r2SCAN run on trigonal Co₁₀Fe₂Na₃As₃₆ [P-3] finished: bulk modulus = 121 GPa
r2SCAN run on triclinic ReVCo₂Cs₄N₇ [P-1] finished: largest local moment = 2.16 μ_B, saturation magnetic polarisation Js = 0.00 T, lowest energy among non-FM spin configurations, referenced to FM = -137 meV per magnetic atom